| formula | space group | system | functional | remark | result |
|---|---|---|---|---|---|
| TiSnS4 | #14 | (010) slab, 9.2 Å film | N12 | doubtful: it includes the strain energy of another functional's geometry | surface energy -0.45 J/m2 |
| HgZn2S3 | #146 | neutral S monovacancy (site 1 of 4), 24-atom cell, from the pure elements | DFT (r2SCAN) | - | formation energy 1.82 eV |